Computed values

- Ga2In2STe3 in R3m, No. 160: HSEsol electronic DOS in a window of about ±0.4 eV centered on the Fermi energy 0.314 states/eV per atom
- AlAu3Ag4Cu in Cm, No. 8: SG4 electronic DOS in a window of about ±0.4 eV centered on the Fermi energy 0.293 states/eV per atom
- MnMo4B2Si in Fmmm, No. 69, B_{Si}× center, cell size N_atoms = 32: HSE (remark: not the ground state) electronic DOS in a window of about ±0.4 eV centered on the Fermi energy 0.383 states/eV per atom, spin polarization near the Fermi level 23.39 %, net spin magnetization integrated over the cell 11.93 Bohr magnetons, highest spin magnetic moment among all atomic sites 3.386 Bohr magnetons
- Cu3SbSe4 in I-42m, No. 121, substitutional vanadium on the Sb site, 1 out of 4: TM electronic DOS in a window of about ±0.4 eV centered on the Fermi energy 0.387 states/eV per atom
- VMo2O6 in P42/mnm, No. 136: LDA electronic DOS in a window of about ±0.4 eV centered on the Fermi energy 0.522 states/eV per atom, spin polarization near the Fermi level 31.35 %, highest spin magnetic moment among all atomic sites 0.931 Bohr magnetons
- CoTiSi in P-62m, No. 189: r²SCAN+rVV10 electronic DOS in a window of about ±0.4 eV centered on the Fermi energy 0.618 states/eV per atom
- Sr2Pd4Sn3As in P-4m2: optPBE-vdW electronic DOS in a window of about ±0.4 eV centered on the Fermi energy 0.516 states/eV per atom
- BaCaNi2Si2 in P4mm, Au substituting for Ni, 1 in 8: GGA-PBEsol electronic DOS in a window of about ±0.4 eV centered on the Fermi energy 0.699 states/eV per atom
- Hf4SnGe in P4/mcc: HSEsol electronic DOS in a window of about ±0.4 eV centered on the Fermi energy 0.330 states/eV per atom
- Nb5Ta3C4 in P3m1, No. 156: HSE03 electronic DOS in a window of about ±0.4 eV centered on the Fermi energy 0.262 states/eV per atom
- Ir4La2SbAs3 in P-4m2, No. 115, Sb_{As}× center (5-fold site), cell size N_atoms = 30: GGA-PBEsol electronic DOS in a window of about ±0.4 eV centered on the Fermi energy 0.502 states/eV per atom
- SnAg2Ca in Pmmn, No. 59: HSE (remark: doubtful: it relaxed to a cell whose proportions differ from the given one's by over 8%) electronic DOS in a window of about ±0.4 eV centered on the Fermi energy 0.205 states/eV per atom
- Fe2ThGe2 in I4/mmm, No. 139, Bi_{Ge} center, 1 out of 10: r²SCAN electronic DOS in a window of about ±0.4 eV centered on the Fermi energy 0.687 states/eV per atom
- Nb5Si3 in Fmmm: LDA electronic DOS in a window of about ±0.4 eV centered on the Fermi energy 0.428 states/eV per atom
- PdPt5Ge2Si in Cm, No. 8, Va_{Pt}× center (site 2 of 3), cell size N_atoms = 27: N12 electronic DOS in a window of about ±0.4 eV centered on the Fermi energy 0.252 states/eV per atom
- TiF3 in Pm-3m: BLYP electronic DOS in a window of about ±0.4 eV centered on the Fermi energy 0.559 states/eV per atom, spin polarization near the Fermi level 92.58 %, highest spin magnetic moment among all atomic sites 0.900 Bohr magnetons
- In3Zn4La2Mg in C222, No. 21, Pb_{In} center (4-fold site), 1 out of 9: HSE electronic DOS in a window of about ±0.4 eV centered on the Fermi energy 0.300 states/eV per atom
- AgZrHf in P4/nmm, No. 129, Pb_{Ag} center, 1 out of 8: GGA-PBEsol electronic DOS in a window of about ±0.4 eV centered on the Fermi energy 0.857 states/eV per atom
- Co3Ru3WTi in P4mm, No. 99, Mo_{Ti} center, 1 out of 4: BEEF-vdW electronic DOS in a window of about ±0.4 eV centered on the Fermi energy 1.134 states/eV per atom
- Pt4TiSe5Te5 in P3m1, No. 156, Br_{Te} center (site 2 of 5), 1 out of 15: r²SCAN electronic DOS in a window of about ±0.4 eV centered on the Fermi energy 0.371 states/eV per atom, spin polarization near the Fermi level 8.14 %, net spin magnetization integrated over the cell 0.322 Bohr magnetons, highest spin magnetic moment among all atomic sites 0.135 Bohr magnetons
- CrV2WN4 in P-6m2, neutral W-on-Cr antisite, 32-atom cell: HSE electronic DOS in a window of about ±0.4 eV centered on the Fermi energy 0.384 states/eV per atom
- VMoNb2S8 in P-6m2, No. 187, Se_{S} center (site 2 of 4), 1 out of 24: HSE06+D3(BJ) electronic DOS in a window of about ±0.4 eV centered on the Fermi energy 0.159 states/eV per atom, spin polarization near the Fermi level -49.65 %, net spin magnetization integrated over the cell 8.481 Bohr magnetons, highest spin magnetic moment among all atomic sites 1.082 Bohr magnetons
- InPdTi2 in P4/mmm, No. 123: HSE electronic DOS in a window of about ±0.4 eV centered on the Fermi energy 0.853 states/eV per atom
- NiSi2 (nickel disilicide) in Fm-3m, No. 225, substitutional vanadium on the Si site, 6.25% V doping: GGA-PBEsol electronic DOS in a window of about ±0.4 eV centered on the Fermi energy 0.403 states/eV per atom
- GaAu2BaSi in P4/nmm, No. 129, Va_{Ba}× center, cell size N_atoms = 30: r²SCAN electronic DOS in a window of about ±0.4 eV centered on the Fermi energy 0.479 states/eV per atom
- Cu7Ni in P2/m, No. 10: optB86b-vdW electronic DOS in a window of about ±0.4 eV centered on the Fermi energy 0.436 states/eV per atom
- Ni5AlAs in P4/mmm, neutral Al vacancy, 28-atom cell: TASK electronic DOS in a window of about ±0.4 eV centered on the Fermi energy 0.849 states/eV per atom
- NiTiSi4 in C2/m, No. 12, Ti_{Ni}× center, cell size N_atoms = 36: SG4 electronic DOS in a window of about ±0.4 eV centered on the Fermi energy 0.373 states/eV per atom
- Cr4BC in I422, No. 97: r²SCAN-L electronic DOS in a window of about ±0.4 eV centered on the Fermi energy 0.851 states/eV per atom, alloy formation enthalpy from the I4/mcm parent compounds Cr2B and Cr2C 4.021 meV per atom
- AlB2-type zirconium diboride in P6/mmm, No. 191, Au_{Zr} center, 1 out of 8: LDA electronic DOS in a window of about ±0.4 eV centered on the Fermi energy 0.169 states/eV per atom
- 1T-palladium diselenide in P-3m1, No. 164, Pt_{Pd} center, 1 out of 9: r²SCAN electronic DOS in a window of about ±0.4 eV centered on the Fermi energy 0.354 states/eV per atom
- CrB-type yttrium monosilicide, Sn_{Si} center, 1 out of 16: r²SCAN electronic DOS in a window of about ±0.4 eV centered on the Fermi energy 0.491 states/eV per atom